Computed values

compound	case	theory	remark	s-electron gain inside the atomic sphere vs. the same atom with no defect
a-InGaZnO4 (cooling rate 270 K/ps)	In atom (with a share of the trapped electrons; neighbours O at 2.16, 2.19, 2.19, 2.25 and 2.55 Å; nearest metal Zn at 2.63 Å; 2.0 Å from the defect) at an O vacancy (charge 0; the missing O was bonded to 1 In, 1 Ga and 2 Zn; nearest metals Zn at 1.8 Å, Ga at 1.9 Å, In at 2.0 Å, Zn at 2.5 Å and Zn at 3.7 Å)	r²SCAN	a learned potential made the glass	0.06